First-principles data

compound & symmetry & theory & result \\
\hline
TaW6Mo & P4/mmm & r2SCAN meta-GGA & average partial charge on tantalum by Bader partitioning 0.81 e; average partial charge on tungsten by Bader partitioning -0.16 e; average partial charge on molybdenum by Bader partitioning 0.16 e \\
triclinic HgVCl$_{3}$ (mercury vanadium chloride) & P-1 & r²SCAN+U+rVV10 & average partial charge on mercury by Bader partitioning 0.27 e; average partial charge on vanadium by Bader partitioning 1.68 e; average partial charge on chlorine by Bader partitioning -0.65 e \\
monoclinic V-W-Mo compound V$_{3}$WMo$_{3}$ & P2$_{1}$/m & r2SCAN meta-GGA & average partial charge on vanadium by Bader partitioning 0.63 e; average partial charge on tungsten by Bader partitioning -0.89 e; average partial charge on molybdenum by Bader partitioning -0.33 e \\
rhombohedral Ca-La-Ag-Sn compound Ca$_{2}$LaAg$_{2}$Sn$_{2}$ & R-3m & r2SCAN meta-GGA & average partial charge on calcium by Bader partitioning 1.29 e; average partial charge on lanthanum by Bader partitioning 1.52 e; average partial charge on silver by Bader partitioning -0.80 e; average partial charge on tin by Bader partitioning -1.25 e \\
tetragonal V-Ni-Al compound VNiAl$_{2}$ & P4/mmm & r2SCAN meta-GGA & average partial charge on vanadium by Bader partitioning 0.18 e; average partial charge on nickel by Bader partitioning -1.62 e; average partial charge on aluminum by Bader partitioning 0.72 e \\
triclinic ordered CaTiGe$_{0.25}$Si$_{0.75}$O$_{5}$ & P1 & r2SCAN meta-GGA & average partial charge on calcium by Bader partitioning 1.64 e; average partial charge on titanium by Bader partitioning 2.40 e; average partial charge on germanium by Bader partitioning 2.46 e; average partial charge on silicon by Bader partitioning 3.31 e; average partial charge on oxygen by Bader partitioning -1.43 e \\
MgHgSn2As4 & I-4 & r²SCAN+rVV10 & average partial charge on magnesium by Bader partitioning 1.59 e; average partial charge on mercury by Bader partitioning 0.13 e; average partial charge on tin by Bader partitioning 0.84 e; average partial charge on arsenic by Bader partitioning -0.85 e \\
triclinic Ba2 H1 O22 P6 V3 & P-1 & r²SCAN+U & average partial charge on barium by Bader partitioning 1.71 e; average partial charge on vanadium by Bader partitioning 2.07 e; average partial charge on hydrogen by Bader partitioning 0.66 e; average partial charge on phosphorus by Bader partitioning 3.89 e; average partial charge on oxygen by Bader partitioning -1.53 e \\
monoclinic Cu1 Mg1 O7 P2 & P2$_{1}$/c & r²SCAN+U & average partial charge on copper by Bader partitioning 1.34 e; average partial charge on magnesium by Bader partitioning 1.79 e; average partial charge on phosphorus by Bader partitioning 3.90 e; average partial charge on oxygen by Bader partitioning -1.56 e \\
NiInSe2 & Cc & r2SCAN meta-GGA & average partial charge on nickel by Bader partitioning 0.43 e; average partial charge on indium by Bader partitioning 1.04 e; average partial charge on selenium by Bader partitioning -0.73 e \\
tetragonal Sr-Mg-Ag compound SrMg$_{2}$Ag$_{4}$ & I4/mmm & r2SCAN meta-GGA & average partial charge on strontium by Bader partitioning 1.39 e; average partial charge on magnesium by Bader partitioning 1.46 e; average partial charge on silver by Bader partitioning -1.07 e \\
monoclinic ZnAu$_{2}$Cl$_{8}$ (zinc gold chloride) & C2/c & r²SCAN+rVV10 & average partial charge on zinc by Bader partitioning 1.22 e; average partial charge on gold by Bader partitioning 0.85 e; average partial charge on chlorine by Bader partitioning -0.37 e \\
orthorhombic Zr$_{3}$RhN (zirconium rhodium nitride) & Cmcm & r2SCAN meta-GGA & average partial charge on zirconium by Bader partitioning 1.42 e; average partial charge on rhodium by Bader partitioning -2.31 e; average partial charge on nitrogen by Bader partitioning -1.95 e \\
IrPtGa2 & P4/mmm & r2SCAN meta-GGA & average partial charge on iridium by Bader partitioning -0.90 e; average partial charge on platinum by Bader partitioning -0.76 e; average partial charge on gallium by Bader partitioning 0.83 e \\
monoclinic Sr$_{2}$LaIn$_{2}$Sb$_{4}$ (strontium lanthanum indium antimonide) & C2/m & r²SCAN+rVV10 & average partial charge on strontium by Bader partitioning 1.43 e; average partial charge on lanthanum by Bader partitioning 1.51 e; average partial charge on indium by Bader partitioning 0.26 e; average partial charge on antimony by Bader partitioning -1.22 e \\
monoclinic MnNiSi (manganese nickel silicide) & P2$_{1}$/m & r2SCAN meta-GGA & average partial charge on manganese by Bader partitioning 0.69 e; average partial charge on nickel by Bader partitioning -0.57 e; average partial charge on silicon by Bader partitioning -0.11 e \\